Calculated properties

a-Dy0.9Si0.1O1.33N0.15–4H-SiC interface / r2SCAN with hybrid band edges (remark: a learned potential made the glass; 4f levels left out) / valence-band offset ΔEv (barrier for holes): 1.296 eV
cubic hafnium oxide (111) (distorted by relaxation)/cubic tantalum nitride (100) stack / r2SCAN+rVV10 (remark: an idealized interface; this method failed its lab check) / inverse interface capacitance 1/Ci (ions frozen): -0.3 m²/F / extra SiO₂-equivalent thickness with electronic screening only: -0.1 Å
rhombohedral lanthanum aluminate (01-12)/rhodium(100) stack / r2SCAN+rVV10 (remark: an idealized interface; this method failed its lab check) / inverse interface capacitance 1/Ci (ions frozen): 2.1 m²/F / extra SiO₂-equivalent thickness with electronic screening only: 0.7 Å
1L tungsten diselenide/chromium(110) interface / r2SCAN+rVV10 / unrelaxed W_sep: 1.439 J/m² / monolayer–substrate separation: 2.351 Å / contact work function: 4.863 eV / ΔE_vac on adding the sheet: -0.692 eV
FeNi3(110)/tellurium(10-10) stack / r2SCAN+rVV10 (remark: this method failed a lab check: work of separation) / work of separation: 2.66 J/m²
cadmium(0001)/scheelite-type YLF(101) interface / r2SCAN+rVV10 with HSE06 band edges / ΦBn: 3.71 eV
zinc tin antimonide (100) on a cadmium tin arsenide (100) substrate, lattice match 3 / HSE06 (remark: not checked against measurements) / valence band offset (ZnSnSb2 relative to CdSnAs2): 0.58 eV / conduction band offset (ZnSnSb2 relative to CdSnAs2): 0.75 eV
PrMg(100)/barium metaniobate (021) stack / r2SCAN+rVV10 / shortest interfacial contact distance: 2.34 Å / interface dipole: -0.44 eV
Yb3Ge5 on AlGaN2(10-10) / r2SCAN / interfacial energy σ: 1.20 J/m²
gallium antimonide (110) on a cadmium tin arsenide (110) substrate / r2SCAN+rVV10 (remark: not checked against measurements) / valence band offset (GaSb relative to CdSnAs2): 0.56 eV / conduction band offset (GaSb relative to CdSnAs2): 0.85 eV
hafnium(10-11)/Ga4GeO8(001) stack / r2SCAN+rVV10 (remark: this method failed a lab check: work of separation) / work of separation: 4.08 J/m²
Pm-3m HfRu(100) on P21/c MoO2(100) / r2SCAN+rVV10 / work of separation: 3.33 J/m² / shortest interfacial contact distance: 1.99 Å / contact potential difference: 0.02 eV
erbium dihydride/aluminum nitride (000-1) / r2SCAN with HSE06 band edges (remark: this method failed its lab check; 4f levels left out) / ΦBn: 2.34 eV / ΦBp: 3.27 eV
CuPd(110) on B-ended TaB2(0001) (aluminium diboride structure) / r2SCAN+rVV10 / work of separation: 3.57 J/m² / effective work of adhesion min(W_sep, 2γ_metal): 3.57 J/m² / equilibrium wetting angle θeq: 34 ° / equilibrium interfacial distance d0: 1.82 Å
monoclinic gallium oxide (100) on a rubidium auride (110) substrate / r2SCAN+rVV10 with HSE06 band edges / valence band offset (Ga2O3 relative to RbAu): -3.53 eV / conduction band offset (Ga2O3 relative to RbAu): 0.46 eV
β-Al1.25Ga0.75O3/β-AlGaO3 on β-Al1.25Ga0.75O3(010) / a dielectric-dependent hybrid + SOC (remark: this method failed a lab check: barrier for holes) / valence band offset (β-Al1.25Ga0.75O3 relative to β-AlGaO3): -0.071 eV